Relaxed structures from a DFT study of the reaction O-SiMe2Cl* + H2O → O-SiMe2(OH)* + HCl (co-reactant's ligand exchange; following O-H* + SiMe2Cl2 → O-SiMe2Cl* + HCl; the grafted Si is bonded to one O of the surface) on amorphous SiO2 with 4.1 OH per nm²

They can include metastable forms, forms that only their symmetry keeps from distorting, and reference structures, such as a clean host or a free molecule. Many lattices were held, and may come from another functional. Learned potentials proposed many of the starting structures, and made any amorphous part.

A slab (2 C, 1 Cl, 17 H, 60 O and 30 Si atoms), relaxed in r2SCAN+rVV10 with the first 34 atoms held:
110
Lattice="12.0481 0 0 -0.1842 12.0409 0 0 0 25" pbc="T T F"
H 6.495 8.504 6
H 1.397 2.37 6.221
H 5.891 4.253 6.189
H 11.44 11.547 6.235
O 0.269 11.591 6.618
O 0.771 2.226 6.933
O 8.161 3.645 7.092
H 10.633 4.226 7.212
Si 6.606 3.958 7.436
Si 6.571 8.685 7.449
Si 0.771 0.764 7.654
O 7.192 10.182 7.744
H 2.94 4.14 7.884
Si 9.444 3.98 8.027
O 5.941 2.668 8.148
O 7.549 7.546 8.092
O 5.076 8.57 8.086
O 2.237 0.405 8.21
O 6.488 5.182 8.481
O 9.145 0.083 8.704
O 11.695 0.874 8.784
O 9.067 5.368 8.81
O 3.884 10.753 8.875
O 9.703 2.679 8.951
Si 7.654 6.183 8.968
Si 7.948 10.878 9.001
Si 3.326 0.06 9.347
Si 10.2 1.178 9.301
Si 4.285 9.267 9.312
O 8.806 9.659 9.647
O 2.968 8.441 9.835
O 6.863 11.426 10.101
O 5.329 9.28 10.562
O 2.308 11.819 10.685
Si 3.019 4.297 9.329
O 3.011 5.893 9.46
O 4.47 1.165 9.662
Si 5.369 2.515 9.671
O 4.388 3.749 9.99
O 1.81 3.594 10.154
O 7.317 6.419 10.535
Si 2.851 7.02 10.575
O 6.533 2.619 10.81
O 10.358 1.095 10.903
Si 9.197 9.47 11.214
O 1.409 6.785 11.286
O 10.686 9.991 11.496
O 11.733 3.283 11.552
O 4.134 7.029 11.581
Si 1.302 3.314 11.668
O 9.003 7.955 11.709
Si 7.111 11.491 11.706
O 9.048 3.18 11.772
Si 10.458 2.364 11.915
Si 4.962 8.402 11.911
O 7.974 0.86 12.039
Si 7.615 2.433 12.011
Si 7.655 7.082 11.965
Si 2.01 0.282 12.139
O 8.178 10.357 12.104
O 1.95 1.915 12.214
O 0.337 11.781 12.385
O 6.409 8.002 12.489
O 1.701 4.571 12.651
O 5.865 11.33 12.726
Si 1.186 6.122 12.756
O 3.966 9.261 12.848
Si 11.421 10.571 12.812
O 7.935 6.049 13.168
O 2.769 11.634 13.273
O 10.739 1.83 13.407
O 11.727 6.135 13.372
O 0.222 9.313 13.372
O 7.14 2.766 13.52
O 1.975 7.181 13.721
O 10.351 11.224 13.866
Si 3.378 10.282 13.955
Si 1.176 8.458 14.373
Si 5.961 11.291 14.38
Si 10.311 0.696 14.476
H 8.031 10.44 14.523
Si 8.24 6.476 14.723
O 9.709 7.2 14.724
O 8.766 0.967 14.83
Si 7.394 1.871 14.882
H 1.26 2.933 14.946
Si 11.197 6.615 14.855
O 2.281 9.515 14.885
O 7.14 10.275 14.859
O 4.578 10.689 14.938
O 6.24 0.741 14.95
H 2.237 1.462 15.032
H 7.048 8.368 15.122
O 7.117 7.427 15.351
O 0.164 7.76 15.439
C 1.701 2.203 15.632
O 8.347 5.131 15.633
O 11.236 0.814 15.778
O 11.06 5.349 15.862
H 9.252 4.97 15.958
H 7.545 3.726 16.068
O 7.296 2.785 16.182
H 2.439 2.718 16.253
H 11.763 4.889 16.331
Si 0.409 1.406 16.682
H 1.267 11.296 17.173
C 1.03 0.065 17.779
Cl 11.648 2.914 17.868
H 1.815 0.429 18.446
H 0.04 11.691 18.389

A slab (2 C, 1 Cl, 17 H, 60 O and 30 Si atoms), relaxed in r2SCAN+rVV10 with the first 34 atoms held:
110
Lattice="12.0481 0 0 -0.1842 12.0409 0 0 0 25" pbc="T T F"
H 6.495 8.504 6
H 1.397 2.37 6.221
H 5.891 4.253 6.189
H 11.44 11.547 6.236
O 0.269 11.591 6.618
O 0.771 2.226 6.933
O 8.161 3.645 7.092
H 10.633 4.226 7.212
Si 6.606 3.958 7.436
Si 6.571 8.685 7.449
Si 0.771 0.764 7.654
O 7.192 10.182 7.744
H 2.94 4.14 7.884
Si 9.444 3.98 8.027
O 5.941 2.668 8.148
O 7.549 7.546 8.092
O 5.076 8.57 8.086
O 2.237 0.405 8.21
O 6.488 5.182 8.481
O 9.145 0.083 8.704
O 11.695 0.874 8.784
O 9.067 5.368 8.81
O 3.884 10.753 8.875
O 9.703 2.679 8.951
Si 7.654 6.183 8.968
Si 7.948 10.878 9.001
Si 3.326 0.06 9.347
Si 10.2 1.178 9.301
Si 4.285 9.267 9.312
O 8.806 9.659 9.647
O 2.968 8.441 9.835
O 6.863 11.426 10.101
O 5.329 9.28 10.562
O 2.308 11.819 10.685
Si 3.018 4.294 9.33
O 3.003 5.89 9.459
O 4.47 1.166 9.662
Si 5.369 2.516 9.671
O 4.39 3.752 9.989
O 1.816 3.586 10.162
O 7.321 6.417 10.536
Si 2.851 7.019 10.573
O 6.535 2.62 10.809
O 10.357 1.093 10.903
Si 9.198 9.472 11.215
O 1.41 6.786 11.287
O 10.684 10 11.498
O 11.736 3.276 11.555
O 4.139 7.023 11.573
Si 1.304 3.31 11.676
O 9.008 7.957 11.708
Si 7.11 11.491 11.705
O 9.05 3.178 11.777
Si 10.459 2.359 11.919
Si 4.967 8.395 11.907
O 7.974 0.86 12.037
Si 7.615 2.433 12.01
Si 7.661 7.081 11.964
Si 2.016 0.28 12.142
O 8.177 10.357 12.105
O 1.955 1.915 12.233
O 0.341 11.785 12.387
O 6.414 8 12.486
O 1.697 4.571 12.655
O 5.864 11.332 12.726
Si 1.183 6.122 12.756
Si 11.426 10.574 12.812
O 3.973 9.247 12.85
O 7.941 6.05 13.169
O 2.781 11.62 13.258
O 10.739 1.824 13.41
O 11.722 6.143 13.365
O 0.231 9.314 13.362
O 7.135 2.764 13.519
O 1.974 7.176 13.724
O 10.366 11.222 13.88
Si 3.384 10.274 13.951
Si 1.177 8.457 14.369
Si 5.96 11.291 14.38
Si 10.309 0.695 14.482
H 8.026 10.426 14.489
Si 8.236 6.482 14.725
O 9.701 7.215 14.729
O 8.759 0.96 14.821
Si 11.189 6.623 14.847
Si 7.392 1.869 14.88
O 2.285 9.512 14.882
O 7.144 10.277 14.854
O 4.58 10.682 14.938
O 6.236 0.741 14.955
H 7.039 8.371 15.12
H 2.074 1.636 15.293
O 7.106 7.43 15.348
O 0.156 7.769 15.431
O 8.344 5.14 15.637
O 11.209 0.836 15.798
H 9.254 4.977 15.949
O 11.049 5.364 15.86
H 2.042 12.021 15.91
H 7.549 3.727 16.062
C 1.99 1.011 16.187
O 7.31 2.784 16.181
H 11.755 4.777 16.157
Si 0.305 1.085 16.926
H 2.747 1.343 16.902
Cl 0.037 3.021 17.66
H -0.05 10.938 17.999
C -0.149 11.974 18.336
H 11.084 0.06 18.758
H 0.767 0.104 19.129

A slab (2 C, 1 Cl, 17 H, 60 O and 30 Si atoms), relaxed in r2SCAN+rVV10 with the first 34 atoms held:
110
Lattice="12.0481 0 0 -0.1842 12.0409 0 0 0 25" pbc="T T F"
H 6.495 8.504 6
H 1.397 2.37 6.221
H 5.891 4.253 6.189
H 11.44 11.547 6.236
O 0.269 11.59 6.618
O 0.771 2.226 6.933
O 8.161 3.645 7.092
H 10.634 4.226 7.212
Si 6.606 3.958 7.436
Si 6.571 8.685 7.449
Si 0.771 0.764 7.654
O 7.192 10.182 7.744
H 2.94 4.14 7.884
Si 9.444 3.98 8.027
O 5.941 2.668 8.148
O 7.549 7.546 8.092
O 5.076 8.57 8.086
O 2.237 0.405 8.21
O 6.488 5.182 8.481
O 9.145 0.083 8.704
O 11.695 0.874 8.784
O 9.067 5.368 8.81
O 3.884 10.753 8.875
O 9.703 2.679 8.951
Si 7.654 6.183 8.968
Si 7.948 10.878 9
Si 3.326 0.06 9.346
Si 10.2 1.178 9.301
Si 4.285 9.267 9.312
O 8.806 9.659 9.647
O 2.968 8.441 9.835
O 6.863 11.426 10.101
O 5.329 9.28 10.562
O 2.308 11.819 10.685
Si 3.012 4.292 9.33
O 3 5.889 9.465
O 4.472 1.164 9.661
Si 5.366 2.517 9.672
O 4.384 3.749 9.99
O 1.804 3.583 10.15
O 7.32 6.418 10.536
Si 2.849 7.021 10.574
O 6.528 2.622 10.816
O 10.358 1.095 10.902
Si 9.199 9.47 11.213
O 1.405 6.802 11.285
O 10.69 9.988 11.485
O 11.732 3.28 11.564
O 4.134 7.027 11.578
Si 1.302 3.312 11.671
O 9.005 7.956 11.711
Si 7.111 11.489 11.706
O 9.046 3.182 11.769
Si 10.454 2.363 11.914
Si 4.962 8.4 11.91
O 7.975 0.859 12.034
Si 7.615 2.432 12.011
Si 7.657 7.082 11.964
Si 2.012 0.284 12.142
O 8.181 10.357 12.104
O 1.955 1.916 12.217
O 0.336 11.785 12.378
O 6.409 7.999 12.489
O 1.707 4.581 12.633
Si 1.184 6.125 12.748
O 5.867 11.332 12.73
O 3.969 9.258 12.849
Si 11.433 10.562 12.797
O 7.94 6.051 13.17
O 0.243 9.306 13.346
O 2.765 11.628 13.274
O 10.714 1.818 13.405
O 11.72 6.139 13.354
O 7.151 2.754 13.528
O 1.973 7.17 13.726
O 10.361 11.199 13.859
Si 3.373 10.278 13.955
Si 1.176 8.452 14.368
Si 5.955 11.286 14.383
Si 10.307 0.668 14.46
H 8.018 10.419 14.516
Si 8.235 6.475 14.727
O 9.7 7.207 14.745
O 8.76 0.917 14.824
Si 11.189 6.613 14.839
Si 7.407 1.848 14.882
O 2.281 9.505 14.886
O 7.13 10.262 14.862
O 4.571 10.687 14.941
O 6.238 0.735 14.963
H 7.024 8.352 15.127
O 7.103 7.412 15.359
O 0.146 7.768 15.422
Cl 1.202 3.019 15.558
O 8.356 5.128 15.636
O 11.236 0.795 15.763
H 11.797 4.657 15.811
O 11.096 5.331 15.841
H 9.277 4.959 15.909
H 7.575 3.712 16.055
O 7.366 2.763 16.187
H 1.893 11.995 16.379
Si 0.255 1.556 16.726
C 1.575 0.386 17.249
H 10.66 3.112 17.695
H 0.969 11.605 17.835
H 2.332 0.889 17.856
C 11.402 2.411 18.088
H 10.869 1.674 18.696
H 0.036 2.964 18.738

A slab (2 C, 1 Cl, 17 H, 60 O and 30 Si atoms), relaxed in r2SCAN+rVV10 with the first 34 atoms held:
110
Lattice="12.0481 0 0 -0.1842 12.0409 0 0 0 25" pbc="T T F"
H 6.495 8.504 6
H 1.397 2.37 6.221
H 5.891 4.253 6.189
H 11.44 11.547 6.235
O 0.269 11.591 6.618
O 0.771 2.226 6.933
O 8.161 3.645 7.092
H 10.633 4.226 7.212
Si 6.606 3.958 7.436
Si 6.571 8.685 7.449
Si 0.771 0.764 7.654
O 7.192 10.182 7.744
H 2.94 4.14 7.884
Si 9.444 3.98 8.027
O 5.941 2.668 8.148
O 7.549 7.546 8.092
O 5.076 8.57 8.086
O 2.237 0.405 8.21
O 6.488 5.182 8.481
O 9.145 0.083 8.704
O 11.695 0.874 8.784
O 9.067 5.368 8.81
O 3.884 10.753 8.875
O 9.703 2.679 8.951
Si 7.654 6.183 8.968
Si 7.948 10.878 9.001
Si 3.326 0.06 9.347
Si 10.2 1.178 9.301
Si 4.285 9.267 9.312
O 8.806 9.659 9.647
O 2.968 8.441 9.835
O 6.863 11.426 10.101
O 5.329 9.28 10.562
O 2.308 11.819 10.685
Si 3.013 4.293 9.33
O 3.004 5.889 9.461
O 4.472 1.164 9.661
Si 5.366 2.516 9.671
O 4.384 3.748 9.99
O 1.805 3.586 10.152
O 7.321 6.418 10.537
Si 2.85 7.02 10.572
O 6.528 2.622 10.813
O 10.356 1.095 10.902
Si 9.198 9.471 11.214
O 1.405 6.8 11.281
O 10.689 9.991 11.488
O 11.732 3.28 11.564
O 4.134 7.027 11.577
Si 1.302 3.312 11.672
O 9.005 7.957 11.712
Si 7.11 11.49 11.705
O 9.045 3.182 11.77
Si 10.453 2.363 11.915
Si 4.962 8.399 11.909
O 7.973 0.86 12.035
Si 7.614 2.433 12.01
Si 7.657 7.082 11.965
Si 2.012 0.284 12.141
O 8.181 10.358 12.104
O 1.956 1.916 12.216
O 0.335 11.787 12.38
O 6.409 7.999 12.49
O 1.706 4.58 12.635
Si 1.184 6.124 12.745
O 5.866 11.329 12.728
O 3.969 9.257 12.848
Si 11.432 10.566 12.801
O 7.943 6.053 13.172
O 11.719 6.141 13.349
O 2.764 11.626 13.273
O 10.714 1.82 13.406
O 0.24 9.311 13.351
O 7.146 2.757 13.526
O 1.973 7.173 13.72
O 10.362 11.204 13.864
Si 3.374 10.277 13.954
Si 1.176 8.453 14.367
Si 5.955 11.286 14.381
Si 10.303 0.673 14.463
H 8.018 10.419 14.509
Si 8.239 6.474 14.729
O 9.705 7.203 14.75
O 8.755 0.923 14.819
Si 11.194 6.608 14.837
Si 7.4 1.852 14.879
O 2.282 9.504 14.885
O 7.131 10.264 14.859
O 4.572 10.685 14.94
O 6.234 0.736 14.959
H 7.029 8.352 15.13
O 7.108 7.412 15.362
O 0.149 7.764 15.422
Cl 1.227 2.989 15.562
O 8.359 5.127 15.637
O 11.219 0.809 15.774
H 11.808 4.648 15.798
O 11.107 5.322 15.833
H 9.28 4.954 15.906
H 7.569 3.711 16.057
O 7.354 2.764 16.186
H 1.884 11.953 16.345
Si 0.269 1.533 16.729
C 1.561 0.32 17.223
H 10.713 3.103 17.737
H 0.93 11.526 17.771
H 2.318 0.784 17.86
C 11.465 2.404 18.112
H 10.952 1.676 18.748
H 0.124 2.961 18.731

A slab (2 C, 1 Cl, 19 H, 61 O and 30 Si atoms), relaxed in r2SCAN+rVV10 with the first 34 atoms held:
113
Lattice="12.0481 0 0 -0.1842 12.0409 0 0 0 25" pbc="T T F"
H 6.495 8.504 6
H 1.397 2.37 6.221
H 5.891 4.253 6.189
H 11.44 11.547 6.235
O 0.269 11.591 6.618
O 0.771 2.226 6.933
O 8.161 3.645 7.092
H 10.633 4.226 7.212
Si 6.606 3.958 7.436
Si 6.571 8.685 7.449
Si 0.771 0.764 7.654
O 7.192 10.182 7.744
H 2.94 4.14 7.884
Si 9.444 3.98 8.027
O 5.941 2.668 8.148
O 7.549 7.546 8.092
O 5.076 8.57 8.086
O 2.237 0.405 8.21
O 6.488 5.182 8.481
O 9.145 0.083 8.704
O 11.695 0.874 8.784
O 9.067 5.368 8.81
O 3.884 10.753 8.875
O 9.703 2.679 8.951
Si 7.654 6.183 8.968
Si 7.948 10.878 9.001
Si 3.326 0.06 9.347
Si 10.2 1.178 9.301
Si 4.285 9.267 9.312
O 8.806 9.659 9.647
O 2.968 8.441 9.835
O 6.863 11.426 10.101
O 5.329 9.28 10.562
O 2.308 11.819 10.685
Si 3.01 4.294 9.327
O 2.998 5.891 9.453
O 4.47 1.166 9.661
Si 5.362 2.519 9.667
O 4.381 3.752 9.987
O 1.803 3.582 10.146
O 7.341 6.411 10.543
Si 2.845 7.018 10.568
O 6.528 2.635 10.802
O 10.355 1.093 10.903
Si 9.19 9.482 11.222
O 1.396 6.787 11.269
O 10.672 10.018 11.518
O 11.738 3.268 11.563
O 4.131 7.021 11.57
Si 1.307 3.303 11.667
O 9.011 7.967 11.721
Si 7.102 11.498 11.706
O 9.049 3.191 11.752
Si 10.451 2.364 11.911
Si 4.964 8.39 11.903
O 7.967 0.872 12.02
Si 7.616 2.445 11.991
Si 7.668 7.083 11.974
Si 2.013 0.279 12.142
O 8.169 10.367 12.108
O 1.968 1.912 12.212
O 0.331 11.798 12.38
O 6.411 7.997 12.473
O 1.706 4.57 12.631
Si 1.17 6.111 12.732
O 5.85 11.358 12.725
O 3.976 9.249 12.844
Si 11.435 10.579 12.825
O 7.946 6.079 13.204
O 11.707 6.117 13.344
O 2.751 11.604 13.274
O 10.692 1.834 13.412
O 0.242 9.318 13.363
O 7.153 2.776 13.507
O 1.961 7.154 13.705
O 10.413 11.23 13.931
Si 3.372 10.257 13.952
Si 1.168 8.429 14.365
Si 5.924 11.337 14.378
Si 10.288 0.703 14.484
H 8.034 10.704 14.719
O 8.711 0.868 14.777
Si 7.399 1.857 14.848
Si 8.166 6.541 14.767
O 6.181 0.798 14.94
Si 11.228 6.52 14.87
O 9.719 7.041 14.893
O 2.296 9.461 14.879
O 7.14 10.381 14.887
O 4.564 10.693 14.935
H 7.192 8.623 15.03
O 7.165 7.68 15.269
O 0.144 7.735 15.416
Cl 1.387 2.798 15.523
H 0.006 4.575 15.69
O 7.935 5.252 15.708
O 11.34 5.216 15.841
H 1.438 11.459 15.847
O 11.095 0.952 15.852
H 7.457 3.751 15.924
O 7.467 2.785 16.145
H 8.445 5.203 16.563
Si 0.394 1.359 16.676
C 1.334 11.954 16.813
H 2.516 0.205 17.149
H 10.199 4.665 17.181
H 0.935 11.219 17.518
H 9.108 3.646 17.589
O 9.406 4.554 17.739
H 11.463 3.067 18.198
C 11.994 2.118 18.293
H 11.355 1.43 18.856
H 0.849 2.297 18.883

A slab (2 C, 1 Cl, 19 H, 61 O and 30 Si atoms), relaxed in r2SCAN+rVV10 with the first 34 atoms held:
113
Lattice="12.0481 0 0 -0.1842 12.0409 0 0 0 25" pbc="T T F"
H 6.495 8.504 6
H 1.397 2.37 6.221
H 5.891 4.253 6.189
H 11.44 11.547 6.236
O 0.269 11.591 6.618
O 0.771 2.226 6.933
O 8.161 3.645 7.092
H 10.633 4.226 7.212
Si 6.606 3.958 7.436
Si 6.571 8.685 7.449
Si 0.771 0.764 7.654
O 7.192 10.182 7.744
H 2.94 4.14 7.884
Si 9.444 3.98 8.027
O 5.941 2.668 8.148
O 7.549 7.546 8.092
O 5.076 8.57 8.086
O 2.237 0.405 8.21
O 6.488 5.182 8.481
O 9.145 0.083 8.704
O 11.695 0.874 8.784
O 9.067 5.368 8.81
O 3.884 10.753 8.875
O 9.703 2.679 8.951
Si 7.654 6.183 8.968
Si 7.948 10.878 9.001
Si 3.326 0.06 9.347
Si 10.2 1.178 9.301
Si 4.285 9.267 9.312
O 8.806 9.659 9.647
O 2.968 8.441 9.835
O 6.863 11.426 10.101
O 5.329 9.28 10.562
O 2.308 11.819 10.685
Si 3.01 4.301 9.332
O 2.997 5.895 9.479
O 4.473 1.167 9.664
Si 5.365 2.521 9.67
O 4.383 3.754 9.986
O 1.806 3.59 10.157
O 7.335 6.413 10.543
Si 2.84 7.027 10.592
O 6.532 2.649 10.809
O 10.365 1.088 10.899
Si 9.201 9.472 11.212
O 1.407 6.794 11.317
O 10.706 9.969 11.439
O 11.744 3.268 11.576
O 4.126 7.044 11.596
Si 1.312 3.316 11.679
O 9.006 7.962 11.731
Si 7.123 11.501 11.706
O 9.074 3.189 11.76
Si 10.47 2.346 11.919
Si 4.96 8.413 11.918
O 7.994 0.877 11.983
Si 7.639 2.445 11.979
Si 7.656 7.089 11.971
Si 2.012 0.294 12.134
O 8.193 10.37 12.101
O 1.971 1.925 12.226
O 0.326 11.809 12.322
O 6.411 8.012 12.48
O 1.704 4.571 12.657
Si 11.488 10.536 12.731
Si 1.174 6.115 12.783
O 5.889 11.394 12.755
O 3.995 9.289 12.868
O 7.915 6.074 13.203
O 0.363 9.308 13.22
O 2.747 11.636 13.273
O 10.719 1.779 13.407
O 11.706 6.13 13.38
O 7.204 2.749 13.515
O 1.969 7.148 13.769
O 10.432 11.121 13.829
Si 3.366 10.301 13.966
Si 1.183 8.468 14.347
Si 10.352 0.577 14.426
Si 5.937 11.368 14.409
O 8.762 0.745 14.709
Si 7.522 1.811 14.824
Si 8.129 6.544 14.757
H 8.016 10.721 14.823
Si 11.259 6.554 14.916
O 9.694 6.901 14.915
O 2.289 9.51 14.891
O 7.122 10.371 14.923
O 4.554 10.763 14.945
O 6.255 0.821 15.002
H 7.188 8.659 15.063
H 1.173 2.975 15.184
O 7.174 7.708 15.286
O 0.068 7.879 15.361
O 11.203 0.697 15.774
O 7.712 5.298 15.751
H 7.724 3.724 15.931
O 11.642 5.416 15.986
O 7.823 2.75 16.095
H 1.991 1.778 16.201
C 1.246 2.58 16.203
H 11.119 4.586 16.15
H 7.147 5.623 16.463
H 9.604 2.939 16.605
O 10.559 3.142 16.586
Si 11.673 1.922 16.778
H 1.618 3.38 16.849
H 0.601 5.702 17.402
C 11.672 1.271 18.501
Cl 1.352 5.796 18.47
H 0.367 0.477 18.618
H 10.696 0.858 18.768
H 11.912 2.066 19.212

A slab (2 C, 1 Cl, 19 H, 61 O and 30 Si atoms), relaxed in r2SCAN+rVV10 with the first 34 atoms held:
113
Lattice="12.0481 0 0 -0.1842 12.0409 0 0 0 25" pbc="T T F"
H 6.495 8.504 6
H 1.397 2.37 6.221
H 5.891 4.253 6.189
H 11.44 11.547 6.235
O 0.269 11.591 6.618
O 0.771 2.226 6.933
O 8.161 3.645 7.092
H 10.633 4.226 7.212
Si 6.606 3.958 7.436
Si 6.571 8.685 7.449
Si 0.771 0.764 7.654
O 7.192 10.182 7.744
H 2.94 4.14 7.884
Si 9.444 3.98 8.027
O 5.941 2.668 8.148
O 7.549 7.546 8.092
O 5.076 8.57 8.086
O 2.237 0.405 8.21
O 6.488 5.182 8.481
O 9.145 0.083 8.704
O 11.695 0.874 8.784
O 9.067 5.368 8.81
O 3.884 10.753 8.875
O 9.703 2.679 8.951
Si 7.654 6.183 8.968
Si 7.948 10.878 9.001
Si 3.326 0.06 9.347
Si 10.2 1.178 9.301
Si 4.285 9.267 9.312
O 8.806 9.659 9.647
O 2.968 8.441 9.835
O 6.863 11.426 10.101
O 5.329 9.28 10.562
O 2.308 11.819 10.685
Si 3.014 4.295 9.329
O 3.01 5.892 9.453
O 4.471 1.165 9.662
Si 5.363 2.518 9.666
O 4.386 3.751 9.989
O 1.812 3.583 10.154
O 7.334 6.408 10.544
Si 2.845 7.018 10.569
O 6.534 2.63 10.799
O 10.349 1.087 10.904
Si 9.191 9.478 11.22
O 1.399 6.781 11.265
O 10.675 10.006 11.51
O 11.738 3.261 11.551
O 4.131 7.024 11.573
Si 1.305 3.31 11.672
O 9.003 7.964 11.721
Si 7.103 11.495 11.704
O 9.056 3.183 11.759
Si 10.459 2.355 11.916
Si 4.958 8.395 11.904
O 7.964 0.868 12.034
Si 7.621 2.443 11.987
Si 7.658 7.085 11.972
Si 2.008 0.281 12.14
O 8.17 10.365 12.107
O 1.962 1.915 12.227
O 0.326 11.8 12.371
O 6.406 8.002 12.477
O 1.689 4.574 12.641
Si 1.16 6.121 12.737
O 5.849 11.353 12.72
O 3.974 9.262 12.841
Si 11.435 10.574 12.816
O 7.93 6.082 13.208
O 11.694 6.173 13.321
O 2.746 11.615 13.278
O 10.714 1.826 13.416
O 0.255 9.327 13.355
O 7.154 2.782 13.503
O 1.968 7.164 13.699
O 10.397 11.222 13.909
Si 3.367 10.264 13.952
Si 1.168 8.43 14.365
Si 5.928 11.331 14.371
Si 10.313 0.693 14.491
H 8.04 10.649 14.646
O 8.739 0.897 14.797
Si 7.411 1.854 14.832
Si 8.185 6.574 14.752
O 6.2 0.792 14.933
Si 11.226 6.526 14.87
O 9.719 7.097 14.855
O 2.296 9.469 14.879
O 7.144 10.372 14.874
O 4.564 10.701 14.933
H 1.88 2.077 14.969
H 7.158 8.616 15.053
O 7.154 7.671 15.287
O 0.144 7.747 15.413
H 0.905 3.367 15.702
O 8.003 5.267 15.709
O 11.144 0.889 15.845
O 11.431 5.217 15.767
C 1.48 2.461 15.914
H 7.417 3.763 15.907
O 7.456 2.8 16.128
H 10.736 4.752 16.284
H 1.479 11.155 16.259
H 2.326 2.734 16.549
H 8.502 5.281 16.54
Si 0.438 1.186 16.735
H 9.056 3.261 17.022
C 1.099 11.65 17.155
O 9.678 3.941 17.343
H 0.414 10.961 17.655
H 1.946 11.831 17.82
H 10.259 3.491 17.975
Cl 11.822 1.947 18.565

A slab (2 C, 1 Cl, 19 H, 61 O and 30 Si atoms), relaxed in r2SCAN+rVV10 with the first 34 atoms held:
113
Lattice="12.0481 0 0 -0.1842 12.0409 0 0 0 25" pbc="T T F"
H 6.495 8.504 6
H 1.397 2.37 6.221
H 5.891 4.253 6.189
H 11.44 11.547 6.235
O 0.269 11.591 6.618
O 0.771 2.226 6.933
O 8.161 3.645 7.092
H 10.633 4.226 7.212
Si 6.606 3.958 7.436
Si 6.571 8.685 7.449
Si 0.771 0.764 7.654
O 7.192 10.182 7.744
H 2.94 4.14 7.884
Si 9.444 3.98 8.027
O 5.941 2.668 8.148
O 7.549 7.546 8.092
O 5.076 8.57 8.086
O 2.237 0.405 8.21
O 6.488 5.182 8.481
O 9.145 0.083 8.704
O 11.695 0.874 8.784
O 9.067 5.368 8.81
O 3.884 10.753 8.875
O 9.703 2.679 8.951
Si 7.654 6.183 8.968
Si 7.948 10.878 9.001
Si 3.326 0.06 9.347
Si 10.2 1.178 9.301
Si 4.285 9.267 9.312
O 8.806 9.659 9.647
O 2.968 8.441 9.835
O 6.863 11.426 10.101
O 5.329 9.28 10.562
O 2.308 11.819 10.685
Si 3.01 4.295 9.33
O 3.003 5.891 9.457
O 4.473 1.164 9.662
Si 5.362 2.519 9.666
O 4.383 3.752 9.989
O 1.808 3.582 10.153
O 7.337 6.411 10.545
Si 2.844 7.019 10.573
O 6.537 2.636 10.795
O 10.348 1.09 10.904
Si 9.199 9.475 11.215
O 1.401 6.789 11.277
O 10.69 9.994 11.484
O 11.738 3.266 11.558
O 4.134 7.025 11.573
Si 1.307 3.311 11.675
O 9.002 7.967 11.727
Si 7.107 11.497 11.7
O 9.057 3.181 11.78
Si 10.463 2.354 11.922
Si 4.957 8.397 11.907
O 7.962 0.87 12.029
Si 7.617 2.445 11.99
Si 7.658 7.084 11.975
Si 2.016 0.284 12.143
O 8.183 10.371 12.106
O 1.963 1.916 12.224
O 0.335 11.792 12.369
O 6.406 8.003 12.483
O 1.699 4.577 12.638
Si 1.17 6.122 12.748
O 5.857 11.34 12.714
O 3.97 9.259 12.847
Si 11.445 10.563 12.793
O 7.937 6.078 13.208
O 11.706 6.168 13.338
O 0.26 9.317 13.341
O 2.766 11.62 13.272
O 10.733 1.811 13.415
O 7.127 2.774 13.502
O 1.976 7.169 13.711
O 10.372 11.196 13.863
Si 3.368 10.269 13.957
Si 1.175 8.441 14.365
H 8.009 10.469 14.374
Si 5.938 11.304 14.364
Si 10.299 0.665 14.458
O 8.731 0.902 14.761
Si 7.396 1.84 14.823
Si 8.21 6.543 14.757
O 7.168 10.337 14.834
O 6.203 0.761 14.939
Si 11.249 6.528 14.889
O 9.735 7.088 14.857
O 2.286 9.493 14.887
O 4.578 10.679 14.936
H 7.131 8.552 15.072
O 7.164 7.613 15.321
O 0.149 7.768 15.418
O 8.075 5.216 15.697
O 11.146 0.815 15.817
O 11.49 5.266 15.833
H 7.421 3.732 15.934
O 7.441 2.766 16.136
H 10.823 4.667 16.228
H 8.63 5.202 16.491
H 11.714 9.929 16.788
H 9.098 3.131 16.965
H 1.052 11.016 16.991
H 8.779 11.084 17.2
Si 11.152 0.156 17.32
O 9.78 3.762 17.263
C 0.064 10.758 17.383
H 8.792 0.676 17.854
H 10.367 3.277 17.861
C 9.24 11.825 17.863
H 0.19 10.399 18.407
Cl 11.909 1.64 18.566
H 9.234 11.418 18.878
